First-principles data

RuOI2 in Immm | optB88-vdW | density of states within about 0.2 eV of the Fermi level: 0.514 states/eV per atom | mean Fermi velocity: 4.974 10⁵ m/s
BaZn2As2 in P4/mmm | r²SCAN (remark: doubtful) | density of states within about 0.2 eV of the Fermi level: 0.245 states/eV per atom
L12 yttrium trialuminide | GGA-PBEsol | density of states within about 0.2 eV of the Fermi level: 0.305 states/eV per atom | mean Fermi velocity: 8.114 10⁵ m/s | shear modulus (Hill average): 65.78 GPa | Young's modulus (Hill average): 155.5 GPa | elastic constant C11: 165.6 GPa | elastic constant C12: 39.61 GPa
nickel monosilicide in Pmmn, [010]–[100] shear strain: +1.5% | HSE06 | density of states within about 0.2 eV of the Fermi level: 0.203 states/eV per atom | mean Fermi velocity: 7.436 10⁵ m/s | energy relative to the unstrained cell: 0.990 meV/atom | shear stress: 1.940 GPa
Ti3Se in Cmcm | optB88-vdW | density of states within about 0.2 eV of the Fermi level: 0.820 states/eV per atom
CaLa2Te3 in P-3m1, [0001]–[1-100] shear strain: +5.4% | LDA | density of states within about 0.2 eV of the Fermi level: 0.480 states/eV per atom | energy relative to the unstrained cell: 14.56 meV/atom | shear stress: 2.789 GPa
ZnSn in C2/m | TM | density of states within about 0.2 eV of the Fermi level: 0.380 states/eV per atom
Ta2ZnC in R3m | r²SCAN | density of states within about 0.2 eV of the Fermi level: 0.342 states/eV per atom | mean Fermi velocity: 3.355 10⁵ m/s
Ru3PdAl4 in Pmmm | r2SCAN+SOC | density of states within about 0.2 eV of the Fermi level: 0.474 states/eV per atom
HfLi in P4/nmm | r²SCAN | density of states within about 0.2 eV of the Fermi level: 0.544 states/eV per atom | Drude plasma energy (mean over directions): 3.571 eV | Drude plasma energy (in the basal plane): 3.719 eV | Drude plasma energy (along c): 3.255 eV | resistivity times mean free path, ρλ (mean over directions): 18.48 10⁻¹⁶ Ω m² | resistivity times mean free path, ρλ (in the basal plane): 18.18 10⁻¹⁶ Ω m²
Hf3VAl2C2 in P3m1 | r2SCAN+SOC (remark: doubtful: the average over energy may be far from the value at the Fermi level itself, and can even change the other way) | density of states within about 0.2 eV of the Fermi level: 0.419 states/eV per atom
In2PSb in R3m, under 3 GPa | LDA | density of states within about 0.2 eV of the Fermi level: 0.044 states/eV per atom
C3Si7 in Imm2 | GGA-PBEsol | density of states within about 0.2 eV of the Fermi level: 0.167 states/eV per atom
Zr3SSeTe4 in P3m1, +2% biaxial strain in the (0001) plane | EV93 | density of states within about 0.2 eV of the Fermi level: 0.145 states/eV per atom
Y4AsP2Te in Cmmm | r²SCAN | density of states within about 0.2 eV of the Fermi level: 0.215 states/eV per atom
CaScSe2 in R-3m | r2SCAN+SOC | density of states within about 0.2 eV of the Fermi level: 0.488 states/eV per atom | mean Fermi velocity: 4.611 10⁵ m/s
MoNi3Zn2 in P4/mmm | OFR2 | density of states within about 0.2 eV of the Fermi level: 0.607 states/eV per atom
Pb2C in I-4m2 | GGA-PBEsol (remark: doubtful) | density of states within about 0.2 eV of the Fermi level: 0.462 states/eV per atom
Ag4Zn2Al in Cmmm | WC (remark: doubtful) | density of states within about 0.2 eV of the Fermi level: 0.337 states/eV per atom
LaPdSi in I41md, +2.25% uniaxial strain along [110], other dimensions held | HSE06 | density of states within about 0.2 eV of the Fermi level: 0.463 states/eV per atom | energy relative to the unstrained cell: 4.741 meV/atom | uniaxial stress, positive in tension: 2.923 GPa
LaCo2SiGe in I4mm | WC | density of states within about 0.2 eV of the Fermi level: 0.814 states/eV per atom
PdPtGe in P4/nmm, lattice parameters set to PdNiGe values | r²SCAN | density of states within about 0.2 eV of the Fermi level: 0.131 states/eV per atom | Drude plasma energy (mean over directions): 3.696 eV | Drude plasma energy (in the basal plane): 3.947 eV | Drude plasma energy (along c): 3.134 eV | resistivity times mean free path, ρλ (mean over directions): 26.50 10⁻¹⁶ Ω m² | resistivity times mean free path, ρλ (in the basal plane): 21.87 10⁻¹⁶ Ω m²
theta-Ni2Si in P63/mmc | LDA | density of states within about 0.2 eV of the Fermi level: 0.543 states/eV per atom
Ti4GaC2As in P-6m2 | GGA-PBEsol | density of states within about 0.2 eV of the Fermi level: 0.540 states/eV per atom | shear modulus (Hill average): 84.59 GPa | Young's modulus (Hill average): 216.1 GPa | elastic constant C11: 246.7 GPa | elastic constant C12: 136.9 GPa | elastic constant C13: 102.3 GPa
Ti2Au2NiCuZn2 in P-4m2 | HSEsol+SOC | density of states within about 0.2 eV of the Fermi level: 0.454 states/eV per atom
La2OsPd in Amm2 | r2SCAN+D3(BJ) | density of states within about 0.2 eV of the Fermi level: 0.365 states/eV per atom | mean Fermi velocity: 4.425 10⁵ m/s
Mg2ZrRh4Ge in P4/mmm | GGA-PBEsol | density of states within about 0.2 eV of the Fermi level: 0.270 states/eV per atom | shear modulus (Hill average): 68.71 GPa | Young's modulus (Hill average): 182.1 GPa | elastic constant C11: 262.7 GPa | elastic constant C12: 107.4 GPa | elastic constant C13: 150.2 GPa
NbSb4 in C2/c | HISS | density of states within about 0.2 eV of the Fermi level: 0.349 states/eV per atom
NiTa7 in P4/mmm, lattice parameters set to TiTa7 values | r2SCAN+rVV10 | density of states within about 0.2 eV of the Fermi level: 0.749 states/eV per atom
AuInSb in R-3m | GGA-PBEsol | density of states within about 0.2 eV of the Fermi level: 0.399 states/eV per atom
Ti3Zn2Ga in Cmmm | SOGGA | density of states within about 0.2 eV of the Fermi level: 0.916 states/eV per atom
Ag3In2Ge in P6/mmm | OFR2 | density of states within about 0.2 eV of the Fermi level: 0.447 states/eV per atom